DFT results

We ran HSE06+D3(BJ) on an N vacancy with added H near the interface of h-BN on monolayer MoS<sub>2</sub> (1.8 Å into the h-BN from interface 1) (remark: one site in one model; its depth differs with its charge; this method missed its lab check) and found that its Fermi contact coupling of 11B at the atom carrying the most spin, charge state +1 is 137.6 MHz.